Computed values

Task: estimate the r2SCAN+rVV10 result for oxygen-deficient m-Hf0.5Zr0.5O2, S.G. P21/c, 1.56% of the oxygen sublattice vacant without charge compensation (fully relaxed, single Hf16Zr16O63 SQS).
Answer: density 7.995 g/cm³ and effective polar phonon frequency 351 cm-1